At the PBE level, Sc3Ti2Ge3 (No. 193) shows a ρ of 5.06 g/cm³, a formation energy ΔEcp relative to the most competing phases of 5 meV/atom, a cohesive energy Ec of 5.05 eV/atom and a DOS(EF) of 0.93 per eV per atom.